First-principles data

Compound & Space group & Method & Result \\
\hline
W3Mo4Cr & P4/mmm & DFT-r2SCAN & elastic constant (C11) 483 GPa; elastic constant (C12) 150 GPa; elastic constant (C13) 153 GPa; elastic constant (C33) 492 GPa; elastic constant (C44) 111 GPa; elastic constant (C66) 118 GPa \\
MnKF$_4$ & P2$_1$/c & r2SCAN+U & elastic constant (C11) 62.0 GPa; elastic constant (C12) 19.0 GPa; elastic constant (C13) 22.8 GPa; elastic constant (C22) 100 GPa; elastic constant (C23) 19.0 GPa; elastic constant (C33) 114 GPa \\
HTeO3 & Pna21 & r2SCAN+rVV10 & elastic constant (C11) 76.6 GPa; elastic constant (C12) 32.4 GPa; elastic constant (C13) 20.7 GPa; elastic constant (C22) 127 GPa; elastic constant (C23) 18.7 GPa; elastic constant (C33) 106 GPa \\
MoHfSr$_2$O$_6$ & P2$_1$/c & r2SCAN+U & elastic constant (C11) 274 GPa; elastic constant (C12) 146 GPa; elastic constant (C13) 107 GPa; elastic constant (C22) 270 GPa; elastic constant (C23) 82.7 GPa; elastic constant (C33) 329 GPa \\
Fe$_2$SrGe$_2$ & C2/m & DFT-r2SCAN & elastic constant (C11) 117 GPa; elastic constant (C12) 38.9 GPa; elastic constant (C13) 36.2 GPa; elastic constant (C22) 140 GPa; elastic constant (C23) 35.9 GPa; elastic constant (C33) 134 GPa \\
NiCeGe & P6$_3$/mmc & DFT-r2SCAN & elastic constant (C11) 171 GPa; elastic constant (C12) 108 GPa; elastic constant (C13) 60.9 GPa; elastic constant (C33) 111 GPa; elastic constant (C44) 44.6 GPa \\
La4Ag2S & C2/m & DFT-r2SCAN & elastic constant (C44) 19.4 GPa; elastic constant (C55) 19.8 GPa; elastic constant (C66) 21.9 GPa; elastic constant (C15) 1.3 GPa; elastic constant (C25) 0.2 GPa; elastic constant (C35) -0.2 GPa \\
Ba2Pt2Cu & Immm & DFT-r2SCAN & elastic constant (C11) 108 GPa; elastic constant (C12) 51.9 GPa; elastic constant (C13) 42.8 GPa; elastic constant (C22) 95.8 GPa; elastic constant (C23) 38.5 GPa; elastic constant (C33) 93.4 GPa \\